Computed values

free-standing ZrO<sub>2</sub> slab (parent phase: tetragonal P42/nmc, orientation: (101), cation layers: 5), indexed on a 3.6 × 3.6 × 5.2 Å cell, 2×1 cell, bare / r2SCAN+rVV10 (remark: not checked against measurements) / average bond length in cation layer 1 from the surface (averaged over both surfaces): 2.160 angstrom / average bond length in cation layer 2 from the surface (averaged over both surfaces): 2.162 angstrom / average bond length in cation layer 3 from the surface (averaged over both surfaces): 2.163 angstrom